Formula, Space group, Method, Formation energy [eV/atom]
PtRuO4, Cmmm, DFT (r2SCAN), -0.92
ScThI₆, #162, r2SCAN+rVV10, -1.39
AuTi₃N₂, #194, DFT (r2SCAN), -1.45
Ba2RhHfO6, Fm-3m, DFT (r2SCAN), -2.75
CuAu3Te2, R-3m, r2SCAN+rVV10, 0.01
LaMgPd₄Ga₂, #166, DFT (r2SCAN), -0.76
VCoGe, #62, DFT (r2SCAN), -0.28
Ti₂Ir₃Zn, #123, DFT (r2SCAN), -0.79
Sn₂B₂O₅, #1, DFT (r2SCAN), -2.03
YRh₃Ge₂, #74, DFT (r2SCAN), -0.88
MgAu₂, #63, DFT (r2SCAN), -0.47
TcOF₃, #19, DFT (r2SCAN), -2.13
C15H17Br2FeN2O3, P-1, r2SCAN+rVV10, -0.19
Na₃Mn₃CrS₈, #166, DFT (r2SCAN), -1.08
Ag₂HfTe₃, #12, r2SCAN+rVV10, -0.51
Fr₂Ga₂As₂O₇, #44, DFT (r2SCAN), -1.82